amorphous HfO2 with 6.7×10¹⁴ F atoms/cm², ligand transfer F* + GaCl3 → Cl* + GaFCl2, which hands Cl to a top Hf atom (originally bonded to 5 F and 1 O), 1.19 nm² cell
functional: r2SCAN+rVV10
remark: one patch of a glass that a learned potential made; the surface is metastable, as it has a lower form
zero-point correction to the activation barrier (from the adsorbed state): 0.00 eV
zero-point correction to the transition-state energy (relative to the separated reactants): 0.04 eV
zero-point correction to the adsorption energy before reaction: 0.04 eV
zero-point correction to the reaction energy (from the separated reactants to the separated products): 0.00 eV

clean Si(111)-(2×2) with adatoms, reaction GeH3CH3(g) → GeH2CH3* + H* (dissociative adsorption; GeH2CH3 goes to the Si rest atom and H to the Si adatom) at an adatom and the nearest rest atom (bare Si and bare Si), 1.54 nm² cell
functional: r2SCAN+rVV10
zero-point correction to the activation barrier (from the adsorbed state): -0.07 eV
zero-point correction to the transition-state energy (relative to the separated reactants): -0.06 eV
zero-point correction to the adsorption energy before reaction: 0.01 eV
zero-point correction to the reaction energy (from the separated reactants to the product): 0.05 eV

(101) face of α-cristobalite (SiO2) bearing 4.9 single silanols (≡Si–OH) per square nanometre, reaction O-W(NtBu)2(NMe2)* + H2S → O-W(NtBu)2(SH)* + HNMe2 (co-reactant's ligand exchange; following O-H* + W(NtBu)2(NMe2)2 → O-W(NtBu)2(NMe2)* + HNMe2; the grafted W is bonded to one O of the surface), 1.63 nm² cell
functional: r2SCAN+rVV10
zero-point correction to the activation barrier (from the adsorbed state): -0.08 eV
zero-point correction to the transition-state energy (relative to the separated reactants): -0.01 eV
zero-point correction to the adsorption energy before reaction: 0.07 eV
zero-point correction to the reaction energy (from the separated reactants to the separated products): 0.13 eV

β-phase Si3N4(0001) with mixed surface termination, 6.0 NH2 plus 6.0 NH per nm², etch step (*N)2(*NH)SiF + HF(g) → (*N)2SiF2···*NH2 (HF adding across the Si-N back bond (to *NH), with a neighbouring group of the surface as the proton's relay), 1.50 nm² cell
functional: r2SCAN+rVV10
remark: other bonds change too
zero-point correction to the activation barrier (from the adsorbed state): 0.00 eV
zero-point correction to the transition-state energy (relative to the separated reactants): 0.05 eV
zero-point correction to the reaction energy (from the separated reactants to the product): 0.15 eV

Pd(111) with 3.8×10¹⁴ Br/cm² on its terrace, etch step *PdBr + *Br → PdBr2(g) (the Pd is an adatom, and takes Br from the terrace), 1.05 nm² cell
functional: r2SCAN+rVV10
remark: r2SCAN+rVV10's magnetism here may be an artefact; the saddle may be that of another motion
zero-point correction to the activation barrier: 0.00 eV

H-terminated Ge(111) (one H per surface Ge atom), etch step (*Ge)SiHCl2 + HCl(g) → *GeH + SiHCl3(g) (HCl breaking the last Si-Ge back bond), 1.25 nm² cell
functional: r2SCAN+rVV10
zero-point correction to the activation barrier (from the adsorbed state): -0.03 eV
zero-point correction to the transition-state energy (relative to the separated reactants): -0.02 eV
zero-point correction to the adsorption energy before reaction: 0.02 eV
zero-point correction to the reaction energy (from the separated reactants to the separated products): 0.05 eV

InAs (001) (beta2(2x4) reconstruction, otherwise clean), reaction H* + H* → H2(g) (recombinative desorption) at a threefold atom at the trench's edge and the dimer atom that it bears (In-H and As-H), 2.96 nm² cell
functional: r2SCAN+rVV10
zero-point correction to the activation barrier: -0.09 eV
zero-point correction to the reaction energy (to the separated products): -0.10 eV

bare cubic TaN(100), distorted, reaction Hf(NMe2)3* → Hf(NMe2)2* + NMe2* (further dissociation; following Hf(NMe2)4 → Hf(NMe2)3* + NMe2*; the grafted Hf is bonded to one N of the surface), 1.54 nm² cell
functional: r2SCAN+rVV10
remark: its electronic state is in doubt; the ideal slab's distortion is peculiar to this cell
zero-point correction to the activation barrier: 0.00 eV
zero-point correction to the reaction energy: 0.02 eV